Calculated properties

Compound	System	Theory	Remark	σ_peak (O K-edge absorption, 1st of 2 peaks) [Mb]	Absolute height of the 2nd of 2 peaks in the oxygen K-edge absorption spectrum [Mb]
amorphous InGaZnO4 (cooled at 3 K/ps)	O atom (neighbours Ga at 1.89 Å (which has 5 O), Ga at 2.04 Å (5 O), Zn at 2.10 Å (4 O), In at 2.23 Å (6 O)), defect-free, quenched sample 3, 1 eV broadening, energy scale calibrated to ZnO's measured peak	LAK with a full core hole on r2SCAN geometries	not checked against measurements; a learned potential made the glass	1.25	0.74